Computed values

Within r²SCAN, T2-MgAl$_2$C$_2$ (space group P$\bar{3}$m1) is found to have a modulus of rigidity (G) of 101 GPa and an elastic modulus (E) of 245 GPa.